Computed values

Q: What does MACE-MPA-0+D3(BJ) (machine-learned potential) give for SbSeBr (antimony selenobromide) (#186)?
A: The bulk modulus is 20 GPa.

Task: estimate the SG4 result for La4AsTe7 (P-4m2).
Answer: volume 29.4 Å³/atom

Q: What does HSE06 give for FeCo₉Pt₂ intermetallic (#156) (under biaxial strain of +1% in the (112̄0) plane) (remark: doubtful: the cells may be in different spin or electronic states, so their differences needn't come from the stated change)?
A: The density of states within about 0.4 eV of the Fermi level is 0.292 states/eV per atom, the spin polarisation near the Fermi level is -21.54 % and the largest spin moment on one atom is 3.152 μB.

Q: What does SevenNet-0+D3(BJ) (machine-learned potential) give for Cs₂MgMnAg₂S₄ (#21)?
A: The volume is 25.9 Å³/atom.